Simulation summary

crystal, symmetry, case, experimental value, theory, remark, electron affinity [eV]
(11-20)-oriented CuPt-ordered InGaP2 surface, -, slab thickness = 4.1 Å, -, PBEsol, -, 3.59
(11-20)-oriented rhombohedral In2AsSb surface, R3m, slab thickness = 6.7 Å, -, PBE+D3(BJ), -, 4.36
(11-20)-oriented trigonal Cd2SeTe surface, P3m1, slab thickness = 6.8 Å, -, WC, -, 3.76
(100)-oriented monoclinic Pb3CdTe4 surface, C2/m, slab thickness = 14.6 Å, -, HSE06@PBE, -, 3.19
(11-20)-oriented trigonal AlB2P2Sb surface, P3m1, slab thickness = 3.6 Å, -, rSCAN, -, 4.10
(100)-oriented orthorhombic InGaAlAs3 surface, Imm2, slab thickness = 6.2 Å, -, HSE06@PBE, -, 4.60
(001)-oriented β-SnF2 surface, -, slab thickness = 8.2 Å, -, PBEsol, -, 2.19
GeBiScTe4, -, ultrathin sheet, -, HSE06, doubtful, 4.87
hexagonal BN, P-6m2, "ultrathin sheet, N = 2 layers", "BN (cubic, F-43m): electron affinity = -0.3 eV", r2SCAN+rVV10, doubtful, 1.05
rhombohedral Zn3CdCl8, R-3m, "ultrathin sheet, 1-layer slab", -, HSE06@PBE, -, 3.01
(100)-oriented orthorhombic GaAl2Sb3 surface, Imm2, slab thickness = 8.7 Å, -, revPBE+D3, -, 3.78
(100)-oriented tetragonal GeSc2Te4 surface, I-4m2, slab thickness = 8.9 Å, -, SCAN, -, 4.20
(11-20)-oriented trigonal GaBP2 surface, P3m1, slab thickness = 5.3 Å, -, HSE06@PBE, -, 4.99
rhombohedral ReAg2Cl6, R-3, "ultrathin sheet, N = 2 layers", -, SCAN, -, 5.23
(11-20)-oriented trigonal Cs4RhCuC4 surface, P-3m1, slab thickness = 8.4 Å, -, PBEsol, -, 1.40
monoclinic SnGeS2Se2, Pm, "ultrathin sheet, N = 2 layers", -, r²SCAN, doubtful, 5.97